Compound  System  Functional  Minimum Co-Ru distance [Å]  Minimum Co-Al distance [Å]  Expansion normal to the boundary relative to the clean boundary [Å]
substitutional Co on the Al site at the Σ5(210)[001] symmetric tilt grain boundary of CsCl-type RuAl  solute coverage of 0.84 nm⁻²  r²SCAN  2.54  2.73  0.00